Computed values

At the r2SCAN level, a (20-3)-oriented Mg<sub>15</sub>BeTe<sub>8</sub>S<sub>8</sub> surface (#5) shows a surface energy per unit area of 0.47 J/m^2. According to r2SCAN, the (010) surface of Ag2CdGeS4 (Pmn21) has a surface energy per unit area of 0.21 J/m^2.